Simulation summary

According to the Bethe-Salpeter equation (on r²SCAN's bands), Sr₂PbO₃ (Immm) has a lowest singlet exciton binding energy from the Bethe–Salpeter equation of 0.395 eV, an E(first bright exciton) − E(S1) of 0.000 meV, a total oscillator strength of the lowest bright exciton of 0.61 per nm³, an oscillator strength of the first bright exciton along its strongest polarization direction of 1.8 per nm³ and a ΔEST of 148.6 meV.
At the the Bethe-Salpeter equation (on r²SCAN's bands) level, AgRh(CO₃)₂ (P6₃/m) shows a lowest singlet exciton binding energy from the Bethe–Salpeter equation of 1.374 eV, an E(first bright exciton) − E(S1) of 945 meV, an energy of the first non-dark singlet exciton relative to the lowest singlet of 945 meV, a total oscillator strength of the lowest bright exciton of 0.46 per nm³, an oscillator strength of the first bright exciton along its strongest polarization direction of 0.7 per nm³ and a ΔEST of 485.4 meV.